Task: estimate the r2SCAN+rVV10 result for Y$_3$Cu$_4$Sn$_4$ intermetallic (Immm).
Answer: theoretical density 7.40 g cm⁻³, decomposition energy ΔE$_d$ (compound minus competing phases) -21 meV per atom, cohesive energy 4.54 eV per atom and electronic DOS g(E$_F$) 0.19 per eV per atom

Task: estimate the r2SCAN+rVV10 result for the titanium tin nitride Ti$_5$Sn$_2$N$_3$ (R$\bar{3}$m).
Answer: theoretical density 6.53 g cm⁻³, decomposition energy ΔE$_d$ (compound minus competing phases) 22 meV per atom, cohesive energy 5.96 eV per atom and electronic DOS g(E$_F$) 0.64 per eV per atom

Q: What does r2SCAN+rVV10 give for the lanthanum gold oxide La$_4$Au$_2$O (Fd$\bar{3}$m)?
A: The theoretical density is 9.05 g cm⁻³, the decomposition energy ΔE$_d$ (compound minus competing phases) is 37 meV per atom, the cohesive energy is 5.28 eV per atom and the electronic DOS g(E$_F$) is 0.68 per eV per atom.

Q: What does r2SCAN+rVV10 give for Gd$_5$Bi$_3$ intermetallic (P6$_3$/mcm)?
A: The theoretical density is 9.88 g cm⁻³, the decomposition energy ΔE$_d$ (compound minus competing phases) is 0 meV per atom, the cohesive energy is 4.55 eV per atom and the electronic DOS g(E$_F$) is 0.37 per eV per atom.

Task: estimate the r²SCAN result for Ta2Fe7 (Fmmm).
Answer: theoretical density 10.77 g cm⁻³, decomposition energy ΔE$_d$ (compound minus competing phases) 23 meV per atom, cohesive energy 5.43 eV per atom and electronic DOS g(E$_F$) 0.49 per eV per atom

Task: estimate the r²SCAN result for the cadmium gold aluminum sulfide Cd$_2$AuAlS$_4$ (Fmm2).
Answer: theoretical density 5.11 g cm⁻³, decomposition energy ΔE$_d$ (compound minus competing phases) 57 meV per atom and cohesive energy 3.39 eV per atom

Task: estimate the r²SCAN result for the strontium manganese oxide Sr$_6$MnO$_8$ (Fm$\bar{3}$m).
Answer: theoretical density 4.72 g cm⁻³, decomposition energy ΔE$_d$ (compound minus competing phases) 104 meV per atom and cohesive energy 5.23 eV per atom

Task: estimate the r²SCAN result for MgIr$_3$ intermetallic (Imm2).
Answer: theoretical density 17.34 g cm⁻³, decomposition energy ΔE$_d$ (compound minus competing phases) -24 meV per atom, cohesive energy 6.05 eV per atom and electronic DOS g(E$_F$) 0.43 per eV per atom

Q: What does r2SCAN+D4 give for Mo5Te2Se6 (Cmce)?
A: The theoretical density is 7.12 g cm⁻³ and the electronic DOS g(E$_F$) is 0.345 per eV per atom.

Task: estimate the r²SCAN result for FeCu2Al4 (I4/mmm).
Answer: theoretical density 4.93 g cm⁻³, decomposition energy ΔE$_d$ (compound minus competing phases) 52 meV per atom, cohesive energy 4.04 eV per atom and electronic DOS g(E$_F$) 0.30 per eV per atom

Task: estimate the r²SCAN result for CrMn8Ni9Al18 (C2/m).
Answer: theoretical density 5.49 g cm⁻³, decomposition energy ΔE$_d$ (compound minus competing phases) 18 meV per atom, cohesive energy 4.25 eV per atom and electronic DOS g(E$_F$) 0.44 per eV per atom

Q: What does r²SCAN give for the lanthanum tin rhenium oxide La$_{17}$Sn$_6$ReO$_{36}$ (P1)?
A: The theoretical density is 6.05 g cm⁻³, the decomposition energy ΔE$_d$ (compound minus competing phases) is 147 meV per atom and the cohesive energy is 6.28 eV per atom.

Task: estimate the HSEsol result for Ag8In7TcTe8Se8 (C2).
Answer: theoretical density 6.04 g cm⁻³ and decomposition energy ΔE$_d$ (compound minus competing phases) 87 meV per atom

Task: estimate the r²SCAN result for fcc In.
Answer: theoretical density 7.27 g cm⁻³, cohesive energy 2.40 eV per atom and electronic DOS g(E$_F$) 0.437 per eV per atom
Measurements on In (distorted ccp, I4/mmm) find a density of 7.31 g/cm³. Measurements on In (tetragonal, I4/mmm) find a cohesive energy of 2.52 eV per atom.

Q: What does r²SCAN give for CaRh6Si4 (P-6m2)?
A: The theoretical density is 8.08 g cm⁻³, the decomposition energy ΔE$_d$ (compound minus competing phases) is -22 meV per atom, the cohesive energy is 5.81 eV per atom and the electronic DOS g(E$_F$) is 0.32 per eV per atom.

Task: estimate the r²SCAN result for Ba8ScRh7F40 (P-1).
Answer: theoretical density 5.44 g cm⁻³, decomposition energy ΔE$_d$ (compound minus competing phases) 70 meV per atom and cohesive energy 4.68 eV per atom

Q: What does B3LYP give for the barium palladium tantalum oxide Ba$_7$PdTa$_{16}$O$_{48}$ (C2) (spin-restricted)?
A: The theoretical density is 6.78 g cm⁻³.

Q: What does r²SCAN give for Ba2Cu2ZrSe5 (C2/m)?
A: The theoretical density is 5.86 g cm⁻³, the decomposition energy ΔE$_d$ (compound minus competing phases) is -11 meV per atom and the cohesive energy is 4.54 eV per atom.

Task: estimate the GGA-PBEsol result for Hf$_3$Re intermetallic (Immm).
Answer: theoretical density 15.44 g cm⁻³, decomposition energy ΔE$_d$ (compound minus competing phases) -8 meV per atom and electronic DOS g(E$_F$) 0.78 per eV per atom

Task: estimate the r²SCAN result for NaAlP$_2$S$_6$ (Fdd2).
Answer: theoretical density 2.15 g cm⁻³, decomposition energy ΔE$_d$ (compound minus competing phases) -34 meV per atom and cohesive energy 3.68 eV per atom

Q: What does r2SCAN+rVV10 give for the copper mercury tin sulfide Cu$_2$HgSnS$_4$ (I$\bar{4}$2m)?
A: The theoretical density is 5.67 g cm⁻³, the decomposition energy ΔE$_d$ (compound minus competing phases) is 10 meV per atom, the cohesive energy is 3.48 eV per atom and the electronic DOS g(E$_F$) is 0.00 per eV per atom.
Experiment gives it a density of 5.56 g/cm³ (tetragonal, experimental density).

Task: estimate the r2SCAN+rVV10 result for the lithium indium sulfide LiIn$_5$S$_8$ (P$\bar{4}$2m).
Answer: theoretical density 4.01 g cm⁻³, decomposition energy ΔE$_d$ (compound minus competing phases) 64 meV per atom and cohesive energy 3.63 eV per atom

Task: estimate the r²SCAN result for ordered Mg$_{0.25}$Zn$_{0.75}$S (P$\bar{4}$3m).
Answer: theoretical density 3.56 g cm⁻³, decomposition energy ΔE$_d$ (compound minus competing phases) 19 meV per atom and cohesive energy 3.38 eV per atom

Q: What does r²SCAN give for Y2Si3O3N4 (P-421m)?
A: The theoretical density is 4.30 g cm⁻³, the decomposition energy ΔE$_d$ (compound minus competing phases) is 27 meV per atom and the cohesive energy is 6.48 eV per atom.